Calculations on Ti(CH3)2Cp adsorbed on Al-terminated Al3Ti(110) with rev-vdW-DF2 yield a total net Bader charge summed over the adsorbate atoms of -0.82 e, a change in work function due to adsorption of one adsorbate per 1.4 nm² of -0.61 eV and a highest harmonic wavenumber of the adsorbate of 3144 cm⁻¹.
With DFT (r2SCAN), we obtain for interstitial carbon diffusion in ruthenium [P6_3/mmc, hexagonal] (at the top of the highest barrier on the 3D diffusion pathway, 4 Ru neighboring C) a d_min(C-Ru) of 1.83 Å, a d(C–nearest ideal Ru site) of 1.52 Å and a site-to-site distance d for the C jump of 1.64 Å.
Calculations on a surface Zn atom (bonded to 3 O, and to O of the adsorbate; 1.0 Å below the adsorbate-free surface's top heavy atom) beside reacted CO2 (turned into CHO3 (with OH from the slab, on In and Zn)) on amorphous InGaZnO4 with 6.9 OH per nm² (coverage 0.86 per nm²) with r2SCAN+rVV10 (remark: one small patch, and a learned potential made the glass; the surface is metastable, as it has a lower form; other products may be lower) yield a d_min(Zn–O) of 1.85 Å, a length of the longest zinc–oxygen bond of 1.99 Å and a bond length between surface Zn and adsorbate O of 2.17 Å.
With HSE06 on r2SCAN+rVV10 geometries, we obtain for a freestanding (100)-oriented antipolar Pbca ZrO2 thin film with a thickness of 6 cation layers (indexed in a 10.1 × 5.3 × 5.1 Å basis, double-sided HCl adsorption, 1 per side per 27 Å² cell) (remark: not checked against measurements; sensitive to the arrangement of H; the k-mesh can miss a band edge) a depth of the bulk conduction band minimum below the mean vacuum level of the two faces of 3.69 eV.
Calculations on the gas-phase dissociation AlCl2(StBu)⁻ → AlCl(StBu) + Cl⁻ with ωB97M-V//ωB97X-D3(BJ) (remark: not checked against measurements) yield a ΔE of dissociation at 0 K of 2.42 eV.
With ωB97M-V/SMD//B3LYP-D4, we obtain for TS2 of the aqueous GeCl(OH)2-OGeH3 + F⁻ reaction (Ge–O cleavage, cluster model of GeO2) (3 further explicit waters, etchant at 1 mol/L, associative path; at this point: Ge-O forms) a Wiberg bond order between the central Ge and the leaving O of 0.68, a central Ge atomic charge (IAO) of 1.58 e, an IAO charge q(O) of the leaving atom of -0.91 e and a bond order (Wiberg) of the nascent Ge–O bond of 0.10.
Calculations on a Zn atom (bonded to 4 O at 1.92 to 2.03 Å) in amorphous In-Ga-Zn oxide (In:Ga:Zn = 2:1:1) (defect-free, quenched sample 5) with LAK on r2SCAN geometries (remark: such values missed their lab check; a learned potential made the glass) yield a ⁶⁷Zn NMR quadrupolar coupling parameter C_Q of -10.4 MHz.
Calculations on substitutional C_O in the TaN(001)-electrode/a-HfO2/TaN(001)-electrode stack (interface #1, 2.1 Å from the electrode's outermost atomic layer, first shell of 3 Hf and 1 Ta, 8.0×10¹³/cm²) with DFT (r2SCAN) (remark: one site in one model; not checked against measurements) yield a defect formation energy with EF fixed at the electrode's Fermi level and graphite and O2 molecules as reservoirs of 5.06 eV.
Measurements on ZrSi2 (Cmcm) find a work function of 3.95 eV. Calculations on zirconium disilicide (111) [Cmcm, orthorhombic] (outer planes as cut: Si2/Si/Zr/Zr at depths of 0.0/0.8/0.9/1.7 Å, axes: 3.7 × 14.8 × 3.7 Å) with rev-vdW-DF2 (remark: not checked against measurements) yield a work function of 4.64 eV.
With RPBE//rev-vdW-DF2, we obtain for the reaction Mo((CH3)3CN)* → Mo(CH3C(CH2)(CH3)N)* + H* on Mo/N-terminated β-Mo2N(001) (remark: this method puts whole depositions too far uphill; the program warned about an electronic state) a ΔE_rxn (species adsorbed separately) of 0.31 eV.
With RPBE on r2SCAN geometries, we obtain for the I1 stacking fault on (0001) in rhenium [P6_3/mmc, hexagonal] (2% biaxial tensile strain in the plane) (remark: not checked against measurements) a fault energy per unit area of 45.0 mJ/m².
Calculations on CH3CCH on the silicon-terminated IrSi(011) surface, Miller index referred to axes b < a < c with rev-vdW-DF2 yield a ΔE_ZPE upon adsorption of 0.09 eV, a total net Bader charge summed over the adsorbate atoms of -1.30 e, a change in work function due to adsorption of one adsorbate per 1.57 nm² of -0.21 eV and a highest harmonic wavenumber of the adsorbate of 3016 cm⁻¹.
With transition-state theory on optB88-vdW//r2SCAN+rVV10, we obtain for HfCl4 adsorbed on a full inhibitor layer of pyridine (bound by pyridine → C5H4N* + ½ H2; 4.6 per nm²) on bare (110) face of molybdenum (cell footprint 1.54 nm²) (remark: not checked against measurements; with estimated vibrations) a common logarithm of k_des in s⁻¹ for the molecularly adsorbed species leaving intact at 150 °C of 12.7.
With PBE0-D3(BJ)//ωB97X-D3(BJ), we obtain for the gas-phase dissociative electron attachment e⁻ + SnMe(NMe2)3 → SnMe(NMe2)2 + NMe2⁻ (remark: not checked against measurements) a thermodynamic threshold (T = 0 K) of 1.94 eV.
Calculations on 4H-SiC (space group P6₃mc) with 0.781% of the Si atoms replaced by As (3.8×10²⁰ cm⁻³) (periodic neutral impurity centers of 3m symmetry, pseudo-cubic site with a first shell of 4 C, pristine r2SCAN lattice vectors, non-SOC calculation) with TASK on r2SCAN geometries (remark: not checked against measurements; another form is close in energy, and other methods may prefer it) yield a ratio of free-electron concentration to dopant concentration of 1.
Calculations on SiBrI2 adsorbed on the Si-terminated (112) surface of tetragonal MoSi2 with optB88-vdW//rev-vdW-DF2 (remark: the same calculation in rev-vdW-DF2 missed its lab check) yield a formation energy referenced to gas-phase HBr, SiH4, HI and H2 of -3.73 eV.
With CCSD(T)//PBE0-D3(BJ), we obtain for the gas-phase reaction AlH2(OiPr) → AlH + iPrOH (remark: not checked against measurements) a reaction enthalpy at 298 K of 251.7 kJ mol⁻¹.
With DFT-PBEsol, we obtain for RP Ca2HfO4 (stress-free, space group Pbca, the ideal Ruddlesden-Popper cell's axes a ≤ b, single domain at 0 K and fixed strain) a lowest eigenvalue of ε(0) of 14.5, a middle eigenvalue of the static dielectric tensor of 20.3 and a largest principal static dielectric constant of 21.5.
With DFT (r2SCAN), we obtain for F_O in amorphous Ga-Zn oxide (Ga:Zn = 1:5) (charge -1, as a fluoride ion, with two electrons trapped near it, with F bonded to Zn at 1.98 Å, Zn at 2.08 Å, Zn at 2.50 Å) (remark: a learned potential made the glass; the ion has left its site, so it's more like an interstitial near a neutral vacancy) a highest harmonic wavenumber of the defect with the host atoms frozen of 362 cm⁻¹ and a Bader charge q_Bader of that F of -0.80 e.
With DFT (r2SCAN), we obtain for an O atom (bonded to 1 In, 1 Ga and 2 Zn; 3.64 Å from the defect) at interstitial H (charge -1; as H on metal; nearest metals Zn at 1.9 Å, In at 1.9 Å, In at 2.1 Å, In at 3.2 Å and In at 3.3 Å) in a-In–Ga–Zn–O with cation ratio In:Ga:Zn = 2:2:1 (remark: not checked against measurements; a learned potential made the glass; usually not the lowest form at this charge; without the cell's charged background, about 0.2 eV higher per unit of positive charge; with the core hole its sign may differ) an initial-state ΔBE(O 1s) vs. the O mean in the defect-free film of -0.06 eV and an initial-state O 1s core-level shift (CLS) from the same atom's binding energy in the pristine structure of 0.19 eV.
Calculations on an ordered monolayer of the phosphonic acid C12H27O3P (R-PO(OH)2 → RPO3* + H2, R = dodecyl) on Ta(110) (clean surface) with rev-vdW-DF2 (remark: this kind of calculation missed its lab check) yield a surface density that minimises the energy per adsorbed molecule (3.72, 4.35 and 5.21 compared) of 3.72 molecules/nm².
Calculations on the reaction IrH(PF3)4(g) + 23/2 H2O(g) → Ir(s) + 23/4 O2(g) + 4 PH3(g) + 12 HF(g) with ωB97M-V with measured sublimation enthalpies (remark: this method missed its lab check) yield a heat of reaction at 298 K (ΔH) of 36.89 eV.
With DFT (LDA), we obtain for In-doped anatase TiO2 with 4 In substituting for Ti and 2 oxygen vacancies per 8 formula units (most stable of the configurations tested, unstressed C2/m structure, axes as in ideal anatase with a ≤ b, single-domain constant-strain values at 0 K) (remark: the same calculation in r2SCAN+rVV10 missed its lab check; the anatase cell is partly reconstructed) an isotropic average of the static dielectric tensor of 13.5, a static κ along the a axis of 11.2, a static εr along b of 13.9 and a static permittivity εc of 15.3.
With rev-vdW-DF2, we obtain for an ordered monolayer of the amine C18H39N (R-NH2 → RNH2*, R = octadecyl) on TiO2 (anatase, (101) surface, no adsorbates) (1-molecule cell, 2.58 molecules/nm²) (remark: not checked against measurements) a SAM formation energy per molecule vs the unfunctionalized surface and gas-phase precursor (negative if exothermic) of -2.67 eV and a grafting energy per unit area from the vapour onto the ungrafted surface (negative = favourable) of -6.9 eV/nm².
With LAK + Boltzmann transport with a constant mean free path, we obtain for delta-Ni2Al3 [P-3m1] (r2SCAN structure) (remark: the same calculation in r2SCAN missed its lab check) an ordinary low-field Hall coefficient RH for B ∥ a at 295 K (negative for electrons) of 3.01 ×10⁻¹⁰ m³/C, a low-field ordinary Hall coefficient RH at 295 K for B ∥ c of 4.07 ×10⁻¹⁰ m³/C and an ordinary Hall coefficient R0 in the weak-field limit at 295 K, averaged over directions (negative for electron-like carriers) of 3.36 ×10⁻¹⁰ m³/C.
With r2SCAN+rVV10, we obtain for RuCp2 adsorbed on hydroxylated bixbyite Y2O3(111), with 3.1 bridging OH per nm² (coverage 0.52 per nm², intact) (remark: not checked against measurements) a ΔE_ads (negative means binding) of -0.94 eV.
Calculations on the Σ83 (119)[1-10] symmetric tilt grain boundary in fluorite NiSi2 with DFT (r2SCAN) (remark: not checked against measurements) yield a grain-boundary energy γGB of 0.9 J m-2 and an area-normalised excess volume of 0.32 Å.
With r2SCAN ΔSCF, we obtain for an O atom (neighbours Ga at 1.83 Å (which has 5 O), Ga at 1.88 Å (4 O), In at 2.14 Å (6 O); 2.69 Å from the defect) at interstitial H (charge -1; as H on metal; nearest metals Zn at 1.7 Å, Ga at 1.9 Å, Zn at 2.6 Å, Ga at 2.9 Å and In at 3.0 Å) in a-In–Ga–Zn–O with cation ratio In:Ga:Zn = 1:2:1 (remark: not checked against measurements; a learned potential made the glass; usually not the lowest form at this charge; includes a lasting rearrangement of the glass; without the cell's charged background, about 0.2 eV higher per unit of positive charge) an O 1s core-level binding energy shift relative to the O average in the defect-free film of -0.81 eV.
Calculations on the point defect Mo_{i} in cubic dysprosium oxide with DFT (r2SCAN) yield a minimum Mo–O interatomic distance in charge state +6 of 1.93 Å, a minimum Mo–O interatomic distance in charge state +5 of 1.90 Å, a minimum Mo–O interatomic distance in charge state +4 of 2.02 Å, a minimum Mo–O interatomic distance in charge state +3 of 2.13 Å, a minimum Mo–O interatomic distance in charge state +2 of 2.19 Å and a minimum Mo–O interatomic distance in charge state +1 of 2.25 Å.
With optB88-vdW//rev-vdW-DF2, we obtain for the elementary step CHCC* → CH* + C2* on RhAl(110) with mixed Al/Rh termination (remark: not checked against measurements) a ΔE_rxn (species adsorbed separately) of 0.21 eV.
Calculations on gaseous RhO(OH)2 (name: dihydroxooxorhodium) with ωB97X-D3(BJ) yield a zero-point vibrational energy (ZPVE) of 0.836 eV, a lowest harmonic frequency of 182 cm⁻¹ and a highest harmonic vibrational frequency of 3824 cm⁻¹.
Calculations on polar Pca2₁ Hf0.5Zr0.5O2 with cation-site fractions of 6.25% Lu and 6.25% Ta (σ = 0, one Hf14Zr14Lu2Ta2O64 SQS supercell, coherent polarization reversal with polar/spacer layer exchange) with r2SCAN+rVV10 yield a mean anion–cation relative displacement of 0.573 Å and an effective anion charge averaged over the switching path of -1.96 e.